DFT results

- thortveitite-type scandium pyrogermanate (space group C2/m, no. 12), lead incorporated on the scandium sublattice, 1 in 6: SOGGA11 (remark: doubtful: it includes the strain energy of another functional's geometry) substitution energy 7.02 eV
- ZrPdAl5 (space group P4/mmm, no. 123), nickel incorporated on the aluminum sublattice (11-fold site), 1 in 20: MACE-MPA-0 (machine-learned potential) substitution energy -0.26 eV
- cinnabar-type mercury selenide (space group P3221, no. 154), tin incorporated on the selenium sublattice, 1 in 12: rVV10 substitution energy 1.05 eV
- damiaoite (PtIn2), copper incorporated on the indium sublattice, 1 in 16: MACE-MPA-0 (machine-learned potential) substitution energy 1.17 eV
- Tl2Au4S3 (space group Pmmn), Cd substituting for Au (site 2 of 2), 1 in 16: MACE-MPA-0 (machine-learned potential) substitution energy -0.26 eV
- SrMgCu2Si2 (space group P-3m1, no. 164), tin incorporated on the magnesium sublattice, 1 in 4: DFT-PBEsol substitution energy 1.34 eV
- RuPtAl2 (space group P4/mmm, no. 123), nickel incorporated on the platinum sublattice, 1 in 8: DFT-r2SCAN substitution energy 0.92 eV
- Ba2PbB6O12 (space group R-3, no. 148), lanthanum incorporated on the barium sublattice, 1 in 4: DFT-r2SCAN substitution energy 0.71 eV
- CuPS3 (space group P42/mnm, no. 136), selenium incorporated on the sulfur sublattice (2-fold site), 1 in 24: GAM (remark: doubtful: it includes the strain energy of another functional's geometry) substitution energy 0.32 eV
- In2Ga3AlSb6 (space group P-4m2, no. 115), silicon incorporated on the antimony sublattice (site 1 of 3), 1 in 12: DFT-PBEsol substitution energy 0.92 eV
- BaAu2Sn (space group P63/mmc), In substituting for Sn, 1 in 8: r2SCAN+SOC (remark: doubtful: it includes the strain energy of another functional's geometry) substitution energy -0.15 eV
- 1T-tin disulfide, bromine incorporated on the sulfur sublattice, 1 in 18: SevenNet-0+D3(BJ) (machine-learned potential) substitution energy -0.65 eV
- Sr2OI2 (space group Ibam), S substituting for I, 1 in 12: DFT-r2SCAN substitution energy 2.05 eV
- hafnium diantimonide (space group I4/mcm, no. 140), titanium incorporated on the hafnium sublattice, 1 in 8: r2SCAN+SOC (remark: doubtful: it includes the strain energy of another functional's geometry) substitution energy 0.19 eV
- SrAu2Ag2 (space group I4/mmm), Pd substituting for Ag, 1 in 10: BEEF-vdW substitution energy -0.25 eV
- CsCl-type cobalt monosilicide (space group Pm-3m, no. 221), zinc incorporated on the silicon sublattice, 1 in 16: DFT-HSE06 (remark: doubtful) substitution energy -0.51 eV
- Ba3Pd7Ag2 (space group C2/m), Zn substituting for Ag, 1 in 6: DFT-PBEsol substitution energy -0.65 eV
- V2Pt2S3Se5 (space group P1), Cr substituting for V (next to 3 S and 3 Se), 1 in 4: rVV10 substitution energy 0.54 eV
- TiV8Mo3 (space group P3m1, no. 156), lead incorporated on the molybdenum sublattice (next to 3 Mo, 1 Ti and 12 V), 1 in 9: DFT-HSE06 substitution energy 1.35 eV
- Ga3Al3PAs5 (space group Pmm2, no. 25), zinc incorporated on the gallium sublattice (next to 3 As and 1 P), 1 in 6: DFT (LDA) substitution energy 0.83 eV
- Hf4Pd (space group I4/mmm), Zr substituting for Hf (13-fold site), 1 in 20: SOGGA substitution energy 0.04 eV
- chalcopyrite CuBSe2, platinum incorporated on the copper sublattice, 1 in 10: SevenNet-0+D3(BJ) (machine-learned potential) substitution energy 0.15 eV
- Ti4C2SbP (space group P-6m2), Pb substituting for Sb, 1 in 4: DFT-PBEsol substitution energy 0.42 eV
- RhNi3Al4 (space group P4/mmm, no. 123), palladium incorporated on the rhodium sublattice, 1 in 4: MACE-MPA-0 (machine-learned potential) substitution energy 0.47 eV